Crystal & Symmetry & Case & Method & E$_{vac}$ − E$_F$ [eV] \\
\hline
IrPt4Pd3 & I4/mmm & (100) surface, 7.8 Å film & DFT-LDA & 5.7 \\